| Formula | Space group | measured | Functional | Bulk modulus [GPa] |
|---|---|---|---|---|
| ZrO<sub>2</sub> (zirconium dioxide) | Pca2<sub>1</sub> | ZrO2 (phase not stated): bulk modulus 212 GPa | RPBE | 143 |
| InScN<sub>2</sub> | R-3m | - | WC | 193 |
| CrTi<sub>2</sub>N<sub>3</sub> | P-3m1 | - | MACE-MPA-0 (machine-learned potential) | 243 |
| GeS<sub>2</sub>O<sub>6</sub> | P2<sub>1</sub>/c | - | MACE-MPA-0 (machine-learned potential) | 45 |
| Co<sub>2</sub>PtSi<sub>6</sub> | Immm | - | SevenNet-l3i5 (machine-learned potential) | 152 |
| Ge<sub>3</sub>C | R3m | - | PET-OMat-S (machine-learned potential) | 82 |
| CrLi<sub>2</sub>Se<sub>2</sub> | P-4m2 | - | MACE-MPA-0 (machine-learned potential) | 28 |
| fluorite magnesium fluoride | Fm-3m | MgF2 (rutile, P42/mnm): bulk modulus 99.57 GPa (polycrystal, 298 K, isothermal, ultrasonic pulse) | PET-MAD-S 1.6+D3(BJ) (machine-learned potential) | 124 |